| Crystal | Symmetry | Method | Remark | Lowest optical phonon frequency at Γ (imaginary shown as negative) [1/cm] |
|---|---|---|---|---|
| Ni2P2S3Te3 | Cm, no. 8 | LDA | - | 61.98 |
| HgZnSe2 | P63mc | GGA-PBE | - | 22.05 |
| AlGaAsSb | R3m, no. 160 | GGA-PBEsol | - | 52.90 |
| Zn3SeTe2 | P3m1, no. 156 | PET-MAD-S 1.6 (machine-learned potential) | - | 43.15 |
| SnNbS4 | P2/m, no. 10 | optB88-vdW | - | -109.8 |
| AuCu3Sn4 | P-3m1 | MACE-MPA-0 (machine-learned potential) | - | 50.97 |
| Si3As3N | P63/m, no. 176 | PET-MAD-S 1.6 (machine-learned potential) | - | 62.42 |
| NbTaN | P4/nmm, no. 129 | GGA-PBEsol | - | 99.90 |
| YKF4 | R-3m, no. 166 | LDA | doubtful | 91.98 |
| SnNiCu2 | Cmcm, no. 63 | MACE-MPA-0 (machine-learned potential) | - | 71.63 |
| SnCdPAs | R3m, no. 160 | PET-OMat-S (machine-learned potential) | - | 33.21 |
| VTaN | P4/nmm, no. 129 | PET-OMat-S (machine-learned potential) | - | 92.04 |